Calculated properties

cubic Cs2CuAlBr6 (Fm-3m) by DFT (PBE) => ΔE_f -1.25 eV per atom
GeSi2O6 (C222), +3% uniaxial strain along [001] by HSE06@PBE => calculated minimum direct band gap 6.469 eV